Simulation summary

## Fe₂NiPt₆ (#69)
HSE06 hybrid DFT results
net magnetic moment μ: 1.17 Bohr magnetons per atom